DFT results

orthorhombic Ga<sub>6</sub>InAs<sub>5</sub>Sb<sub>2</sub> (space group Imm2, orthorhombic), +1% equibiaxial strain in (001) by PBEsol → E(ε) − E(0) 1.460 meV atom⁻¹, average in-plane stress (σ<sub>xx</sub> + σ<sub>yy</sub>)/2 (tensile > 0) 0.923 GPa
monoclinic AlIn<sub>2</sub> (space group C2/m, monoclinic) by LDA → average DOS within approximately ±0.2 eV of the Fermi level 0.441 states/eV per atom
Ge3C (space group R3m) by PBEsol → minimum optical phonon frequency ω<sub>min</sub> at the Γ point (imaginary modes negative) 77.76 cm-1, phonon-limited basal-plane resistivity at 300 K 43.21 μΩ cm, ρ<sub>ph</sub>(300 K) along c 169.4 μΩ cm, e-ph coupling constant 0.290, electron mean free path at 300 K 8.590 nm
rhombohedral Be<sub>3</sub>Cd<sub>2</sub>STe<sub>4</sub> (space group R3m, rhombohedral) by PBEsol (remark: without LO-TO splitting) → highest Γ-point phonon frequency 497 cm-1
tetragonal Mo<sub>3</sub>GeSi<sub>2</sub> (space group P4/mmm, tetragonal) by r2SCAN → formation enthalpy 0.04 eV per atom
triclinic KB<sub>3</sub>S<sub>5</sub> (space group P1, triclinic), [010] axis strained uniaxially by +2.4% by PBEsol → V/N 20.6 A^3/atom
orthorhombic NiRuNbW (space group Pmmm, orthorhombic) by r2SCAN → formation enthalpy -0.06 eV per atom
RuNiCuGa (space group F-43m) by r2SCAN (remark: without LO-TO splitting) → highest Γ-point phonon frequency 244 cm-1
monoclinic ordered SrHf<sub>0.5</sub>Zr<sub>0.5</sub>P<sub>2</sub> (space group P2/m, monoclinic) by BLYP → formation enthalpy -1.35 eV per atom
Ta6MoW3 (space group Amm2) by PBEsol → average DOS within approximately ±0.2 eV of the Fermi level 0.825 states/eV per atom
orthorhombic In<sub>2</sub>K (space group Imma, orthorhombic) by PBEsol → compression modulus 24 GPa
delafossite CuLaO<sub>2</sub> (space group R-3m, rhombohedral) by r2SCAN+D3(BJ)-ATM+SOC → calculated energy gap 2.68 eV